We ran rev-vdW-DF2 on SiCl4 adsorbed on Ru/Si-terminated CsCl-type RuSi(110) precovered with 6.2 CO per nm² (slab cell with a surface area of 0.97 nm²) and found that its r_max(Cl–Si), adsorbate-internal bonds is 2.04 angstrom.
When SiCl4 adsorbed on Si-terminated MnP-type RhSi(011) (axes b < a < c) precovered with 3.8 CH2CHCH2 per nm² (slab cell with a surface area of 1.58 nm²) is calculated with rev-vdW-DF2 (remark: the layer rearranges into a lower form than its reference), the r_max(Cl–Si), adsorbate-internal bonds is 2.04 angstrom.